DFT results

Crystal	Symmetry	Case	Functional	Result
orthorhombic IrMo	Pmma, No. 51	-	DFT (PBEsol)	E_f -0.32 eV/atom
Zn₂Cu₂Au₂Pd	-	(001)-oriented slab, thickness t ≈ 12 Å (ordered-cell indices), Cd substitution at the outermost Au sites	DFT (PBEsol)	mean NN distance 2.629 Å; height difference Δz between the highest and lowest atoms 11.73 Å; nearest-neighbor distance between a substituted site and the rest of the film 2.757 Å
tetragonal CrTa₃ (110)	P4/mmm, No. 123	thickness t = 4.5 Å	DFT (PBEsol)	workfunction 4.63 eV
trigonal Ga₂Pb₇	P-31m, No. 162	-	vdW-DF-cx	calculated electronic band gap 0.00 eV
tetragonal Fr₅HF₄	I4/m, No. 87	neutral Fr vacancy (next to 4 F and 2 H), vs. pure elements, 30 atoms/cell	hybrid DFT (HSE06)	formation energy E_f 2.97 eV
trigonal IrRu₂O₆ (0001)	P-3m1, No. 164	thickness t = 8.2 Å	SevenNet-l3i5 (machine-learned potential)	specific surface energy 1.17 J/m^2
tetragonal WGaInO₆ (100)	P-42₁m, No. 113	thickness t = 9.4 Å	DFT (r2SCAN)	ionization potential 7.71 eV
cubic Au₃Lu₃Sb₄	I-43d, No. 220	P on the Sb site, 1/16 substitution	hybrid DFT (HSE06)	ΔE_sub 0.37 eV
AlTi₂C MAX phase	P6₃/mmc, No. 194	Se on the C site, 1/8 substitution	DFT-LDA	electronic DOS in a window of about ±0.4 eV centered on the Fermi energy 0.458 states/eV per atom
Ag2HgGeSe3Te	Cm	(010) surface, 12.6 Å film	DFT (r2SCAN)	specific surface energy 0.28 J/m^2
orthorhombic Ni₃Y₂ (110)	Cmce, No. 64	thickness t = 4.4 Å	DFT-LDA	workfunction 3.44 eV
Ca4Ag2ZnGa	R-3m	Au substituting for Ag, 1 in 8	hybrid DFT (HSE06)	electronic DOS in a window of about ±0.4 eV centered on the Fermi energy 0.507 states/eV per atom